bixbyite In2O3 in Ia-3, vacancy of In next to interstitial H, charge -1, spin 1/2, on the In site with 6 O at a mean 2.19 Å, about C1 symmetry, nucleus: In with 6 O at 2.13 to 2.26 Å, 4.77 Å from the atom with the most spin by HSE06 (remark: this charge is never the stable one) -> quadrupole coupling eQVzz/h of ¹¹⁵In -90.6 MHz, field-gradient asymmetry η 0.77, net spin on the atom (in its Voronoi cell) 0.001 electrons, net s spin on the atom (in its PAW sphere) -0.001 electrons, net d spin on the atom (in its PAW sphere) 0.001 electrons